crystal, symmetry, system, functional, result
TiSe, P63/mmc, "(10-10) surface, 11.6 Å film", optB88-vdW, DOS within ~0.2 eV of E_F 0.954 states/eV per atom
trigonal Fe₂PtNi₉(0001) surface, "P-3m1, no. 164", slab thickness = 6.2 Å, r2SCAN, DOS within ~0.2 eV of E_F 0.717 states/eV per atom; max. atomic spin moment m_s 3.327 Bohr magnetons